crystal, system, functional, remark, result
reaction Ru(CH3)Cl3* + H* → RuCl3* + CH4* on the Ru(0001) surface, -, RPBE//rev-vdW-DF2, this method puts whole depositions too far uphill, energy of reaction with all species adsorbed separately 0.04 eV
clean Mo(110), "reaction Mo-[C3H7Si]* + MoO2Cl2 → Mo-MoOCl2(O[C3H7Si])* at a full inhibitor layer of trichloro(propyl)silane (bound by Si(nPr)Cl3 → SiC3H7* + 3 Cl*; 2.0 per nm²), supercell area of 1.54 nm²", rev-vdW-DF2//r2SCAN+rVV10, not checked against measurements, E(adsorbed products) − E(separated reactants) -1.32 eV